Simulation summary

At the r²SCAN+rVV10 level, a cluster of 6 Sn atoms on Mo(110) precovered with 0.5 ML of O at threefold sites in a (2×1) pattern (lowest-energy 2D structure, lying flat) shows a minimum intra-cluster Sn-Sn bond length of 2.90 Å, a shortest interatomic distance to O in the surface of 2.17 Å, a net atomic charge summed over the cluster, Bader method of 1.93 e, a net Hirshfeld spin moment of the cluster of 0.0 μ_B and a metal–support adhesion energy of the whole cluster, with the free cluster held in its adsorbed shape (positive if bound) of 11.17 eV.